Calculated properties

crystal	case	method	remark	result
substitutional N on an O site near the amorphous HfO$_{2}$/amorphous In$_{3}$GaZn$_{2}$O$_{8}$ interface	2.6 Å into the amorphous In3GaZn2O8 from interface 1, at a site bonded to 3 In + 1 Zn	DFT-HSE06	one site in one model; a metastable level; the glass itself may hold the carrier; includes a wider rearrangement of the stack; this method missed its lab check	+2/+1 CTL referenced to the VBM of amorphous In$_{3}$GaZn$_{2}$O$_{8}$ 1.54 eV; E$_{C}$ − E$_{t}$ (+2/+1, a-In$_{3}$GaZn$_{2}$O$_{8}$) 0.72 eV; +2/+1 CTL referenced to the VBM of amorphous HfO$_{2}$ 1.85 eV; E$_{C}$ − E$_{t}$ (+2/+1, a-HfO$_{2}$) 3.70 eV; +1/0 CTL referenced to the VBM of amorphous In$_{3}$GaZn$_{2}$O$_{8}$ 1.83 eV; E$_{C}$ − E$_{t}$ (+1/0, a-In$_{3}$GaZn$_{2}$O$_{8}$) 0.43 eV
S-decorated O vacancy near the interface of amorphous Al$_{2}$O$_{3}$ on amorphous In$_{3}$GaZn$_{2}$O$_{8}$	0.4 Å into the amorphous In3GaZn2O8 from interface 1	HISS	one site in one model; a metastable level in HSE06; the glass itself may hold the carrier; the passivant doesn't stay bonded at the defect; includes a wider rearrangement of the stack; an unsure charge correction; its depth differs with its charge; the same calculation in HSE06 missed its lab check	+6/+5 CTL referenced to the VBM of amorphous In$_{3}$GaZn$_{2}$O$_{8}$ 2.80 eV